crystal  symmetry  system  theory  result
TaAgCl₆  R3̄  +1.5% (0001) biaxial strain, out-of-plane dimension fixed  r²SCAN  energy difference ΔE with respect to the unstrained lattice 1.252 meV/atom; average in-plane stress (σxx + σyy)/2 (tensile > 0) 0.492 GPa
HgCd₂Mg₂Te₅  R3m  -2.4% (0001) biaxial strain  PBEsol  energy difference ΔE with respect to the unstrained lattice 8.631 meV/atom; average in-plane stress (σxx + σyy)/2 (tensile > 0) -1.720 GPa
barium hexafluoronickelate(IV)  R3̄m  uniaxial [11̄00] strain of +2%  optB88-vdW  energy difference ΔE with respect to the unstrained lattice 1.055 meV/atom; uniaxial stress (tension positive) 1.246 GPa
magnesium dioxide  Pa3̄  under uniaxial strain of +3% in the [001] direction, other dimensions fixed  AM05  energy difference ΔE with respect to the unstrained lattice 5.631 meV/atom; uniaxial stress (tension positive) 6.654 GPa
LuLa₃O₆  P3m1  uniaxial [0001] strain of +3.6%  PBEsol  energy difference ΔE with respect to the unstrained lattice 6.072 meV/atom; uniaxial stress (tension positive) 3.633 GPa
LuNaO₂  P6₃/mmc  uniaxial [11̄00] strain of -1%  PBEsol  energy difference ΔE with respect to the unstrained lattice 0.930 meV/atom; uniaxial stress (tension positive) -2.268 GPa
NiPt₂Ru₃  P4/mmm  -0.75% (100) biaxial strain  MACE-MPA-0 (machine-learned potential)  energy difference ΔE with respect to the unstrained lattice 2.454 meV/atom; average in-plane stress (σxx + σyy)/2 (tensile > 0) -3.781 GPa
GaAl2N3  P-3m1  +1% uniaxial strain along [11-20]  LDA  energy difference ΔE with respect to the unstrained lattice 1.306 meV/atom; uniaxial stress (tension positive) 5.012 GPa
wurtzite ZnS  P63mc  +0.75% uniaxial strain along [1-100]  Stillinger-Weber (force field)  energy difference ΔE with respect to the unstrained lattice 0.201 meV/atom; uniaxial stress (tension positive) 0.418 GPa
AlGaP₂  P3m1  uniaxial [112̄0] strain of +3%  GFN1-xTB (tight binding)  energy difference ΔE with respect to the unstrained lattice 5.894 meV/atom; uniaxial stress (tension positive) 2.832 GPa
TiGeSi₂O₈  Immm  -0.8% (001) biaxial strain  MACE-MPA-0 (machine-learned potential)  energy difference ΔE with respect to the unstrained lattice 2.685 meV/atom; average in-plane stress (σxx + σyy)/2 (tensile > 0) -6.041 GPa
lanthanum orthotantalate  Cmc2₁  -1.5% (100) biaxial strain  r²SCAN  energy difference ΔE with respect to the unstrained lattice 4.388 meV/atom; average in-plane stress (σxx + σyy)/2 (tensile > 0) -3.484 GPa
B6Sb5P  P31m  +4.5% shear strain between [11-20] and [0001]  r2SCAN+D3(BJ)-ATM  energy difference ΔE with respect to the unstrained lattice 8.982 meV/atom; shear stress τ 3.835 GPa
IrTaSi  F4̄3m  -1.5% (001) biaxial strain  r²SCAN  energy difference ΔE with respect to the unstrained lattice 7.357 meV/atom; average in-plane stress (σxx + σyy)/2 (tensile > 0) -4.535 GPa
Mg2Pb2SnS5  R3m  -1.2% uniaxial strain along [0001]  r2SCAN+rVV10+SOC  energy difference ΔE with respect to the unstrained lattice 0.806 meV/atom; uniaxial stress (tension positive) -0.950 GPa
C40 tungsten silicide  -  -1% (101̄0) biaxial strain  PBEsol  energy difference ΔE with respect to the unstrained lattice 4.544 meV/atom; average in-plane stress (σxx + σyy)/2 (tensile > 0) -5.553 GPa
AlSc₃N₄  Pm3̄m  +4.5% (001) biaxial strain, out-of-plane dimension fixed  rSCAN  energy difference ΔE with respect to the unstrained lattice 60.64 meV/atom; average in-plane stress (σxx + σyy)/2 (tensile > 0) 18.14 GPa
Cd₂Hg₂Se₃Te  Pm  -0.75% (100) biaxial strain  Stillinger-Weber (force field)  energy difference ΔE with respect to the unstrained lattice 0.947 meV/atom; average in-plane stress (σxx + σyy)/2 (tensile > 0) -0.692 GPa
Cd₄PbSe₅  Imm2  [100], [010] shear strain component = +1.8%  r²SCAN  energy difference ΔE with respect to the unstrained lattice 0.200 meV/atom; shear stress τ 0.116 GPa
Fe₂RuOsP₈  C2/m  under uniaxial strain of +2% in the [001] direction, other dimensions fixed  PBEsol  energy difference ΔE with respect to the unstrained lattice 8.159 meV/atom; uniaxial stress (tension positive) 9.530 GPa
thorium nitride fluoride  R3̄m  +2.25% (0001) biaxial strain  PBEsol  energy difference ΔE with respect to the unstrained lattice 13.01 meV/atom; average in-plane stress (σxx + σyy)/2 (tensile > 0) 5.826 GPa
Rh₃Nb  Pm3̄m  -1.5% (110) biaxial strain  PET-OMat-S (machine-learned potential)  energy difference ΔE with respect to the unstrained lattice 10.75 meV/atom; average in-plane stress (σxx + σyy)/2 (tensile > 0) -7.880 GPa
In₄Se₃S  R3m  uniaxial [112̄0] strain of -1%  rVV10  energy difference ΔE with respect to the unstrained lattice 0.486 meV/atom; uniaxial stress (tension positive) -0.528 GPa
Zn₂Ge₂P₂SbAs  P1  +2.4% (001) biaxial strain  LDA  energy difference ΔE with respect to the unstrained lattice 8.591 meV/atom; average in-plane stress (σxx + σyy)/2 (tensile > 0) 2.536 GPa
Ni₅Ta  Cmmm  -0.75% (001) biaxial strain  EAM (force field)  energy difference ΔE with respect to the unstrained lattice 1.054 meV/atom; average in-plane stress (σxx + σyy)/2 (tensile > 0) -1.974 GPa
rhombohedral graphite (C)  R-3m  +1.12% shear strain between [1-100] and [11-20]  optB88-vdW  energy difference ΔE with respect to the unstrained lattice 1.516 meV/atom; shear stress τ 4.948 GPa
CdCu₂GeS₂Se₂  Fmm2  -3.6% (001) biaxial strain  LDA  energy difference ΔE with respect to the unstrained lattice 15.22 meV/atom; average in-plane stress (σxx + σyy)/2 (tensile > 0) -3.365 GPa
coesite (SiO2)  C2/c  +2.4% biaxial strain in the (100) plane, other dimensions held  PBEsol  energy difference ΔE with respect to the unstrained lattice 9.186 meV/atom; average in-plane stress (σxx + σyy)/2 (tensile > 0) 5.347 GPa
WSe3  Im-3  -3% biaxial strain in the (001) plane, other dimensions held  MACE-MPA-0 (machine-learned potential)  energy difference ΔE with respect to the unstrained lattice 22.45 meV/atom; average in-plane stress (σxx + σyy)/2 (tensile > 0) -5.919 GPa
In2Al2PAs3  R3m  +2.25% shear strain between [1-100] and [11-20]  LDA  energy difference ΔE with respect to the unstrained lattice 1.509 meV/atom; shear stress τ 0.876 GPa
NiFe₂Mn  I4/mmm  +2% (001) biaxial strain, out-of-plane dimension fixed  MEAM (force field)  energy difference ΔE with respect to the unstrained lattice 9.433 meV/atom; average in-plane stress (σxx + σyy)/2 (tensile > 0) 6.080 GPa
Cd2Hg2ZnSe5  R3m  -1.2% biaxial strain in the (10-10) plane  LDA  energy difference ΔE with respect to the unstrained lattice 1.661 meV/atom; average in-plane stress (σxx + σyy)/2 (tensile > 0) -0.838 GPa